Calculated properties

When Ir in solid solution in cubic OsAl (Pm$\bar{3}$m, No. 221) (element-rich limits at μ$_{i}$ = μ$_{i}$(pure element) or where a vacancy formation energy reaches zero, other compounds neglected) is calculated with optB86b-vdW on r2SCAN geometries (remark: the same calculation in r2SCAN missed its lab check; this route is in doubt), the equilibrium activation energy of diffusion by Os vacancies, from its most stable site (Os-rich) is 4.18 eV, the equilibrium activation energy of diffusion by Al vacancies, from its most stable site (Os-rich) is 8.05 eV, the equilibrium activation energy of diffusion by Os vacancies, from its most stable site (Al-rich) is 3.45 eV and the equilibrium activation energy of diffusion by Al vacancies, from its most stable site (Al-rich) is 10.26 eV.